Calculated properties

* KNaFeAlO4 (P41, #76): r2SCAN+U crystal density 3.01 g/cm^3, signed distance to the hull of all other phases (positive above) 49 meV/atom
* K2PaF7(11-1) covered by CaHCl(001): r2SCAN+rVV10 interface separation energy 0.202 J m-2, shortest distance across the interface 2.45 Å, dipole-induced potential shift at the interface 0.737 eV
* MgAl2S4/In2Se3-oct vdW heterojunction: r2SCAN+rVV10 with HSE06 band edges (remark: unreliable, as it has next to no gap) conduction band offset ΔE_c (positive if lower in In2Se3-oct) 2.06 eV
* Sr2Ge(010)/Y2SiO5(11-1) interface: r2SCAN+rVV10 with HSE06 band edges valence band offset ΔE_v (positive if lower in Y2SiO5) 4.94 eV, conduction band offset ΔE_c (positive if lower in Y2SiO5) -0.838 eV
* In0.375Al0.625P0.9375Sb0.0625/ZnSeTe (62.5% Te) heterostructure, pseudomorphic on In0.3125Ga0.6875As(110): HSE06+SOC (remark: this method failed a lab check: barrier for electrons) conduction band offset ΔE_c (positive if lower in In0.375Al0.625P0.9375Sb0.0625) 0.259 eV
* Nb on ZnS(110): r²SCAN interface energy per unit area 0.144 J m-2
* P42/nmc HfO2(101) on P-3m1 Ge2As2Te5(0001): r2SCAN+rVV10 with HSE06 band edges valence band offset ΔE_v (positive if lower in Ge2As2Te5) -2.94 eV, conduction band offset ΔE_c (positive if lower in Ge2As2Te5) 2.91 eV
* MgZnBe6O8 (I-4m2, #119): r²SCAN crystal density 3.56 g/cm^3, signed distance to the hull of all other phases (positive above) 108 meV/atom, cohesive energy (E_coh) 5.75 eV atom⁻¹
* YBe2C4 (Cmcm, #63): PBEsol crystal density 3.04 g/cm^3, signed distance to the hull of all other phases (positive above) 567 meV/atom, DOS at E_F 0.30 per eV per atom
* palladium dioxide (Pnnm, #58): r²SCAN mean atomic volume 10.4 A^3/atom
* GdTaO4(010) covered by MgF2(100): r2SCAN+rVV10 interface separation energy 1.40 J m-2, shortest distance across the interface 2.09 Å, dipole-induced potential shift at the interface 0.847 eV
* I41/amd CaCrO4(110) on Cmcm InVO4(011): r2SCAN+rVV10 interface separation energy 0.615 J m-2, shortest distance across the interface 2.15 Å, dipole-induced potential shift at the interface -0.361 eV
* Nb3In (P4/mmm), partner: Zn(0001): r²SCAN work of adhesion at the interface with Zn(0001) calculated with the r2SCAN functional 2.45 J m-2, W_ad/W_coh with Zn(0001) (r2SCAN) 3.15
* KCl(100)/PbS(100) interface: r2SCAN+rVV10 with HSE06 band edges valence band offset ΔE_v (positive if lower in PbS) -3.11 eV, conduction band offset ΔE_c (positive if lower in PbS) 3.04 eV
* Hf3SiC2 (P63/mmc, #194), partner: Cu(111): r2SCAN+rVV10 DFT (r2SCAN+rVV10) work of adhesion to the copper (111) surface 1.64 J m-2
* PtSSe on MoTe2: r2SCAN+rVV10 with HSE06 band edges (remark: this method failed a lab check: barrier for holes) valence band offset ΔE_v (positive if lower in PtSSe) 0.867 eV